{"compound": "orthorhombic Al₃B₈W", "space_group": "Fmmm", "method": "DFT-r2SCAN", "volume [Å³ per atom]": 8.5}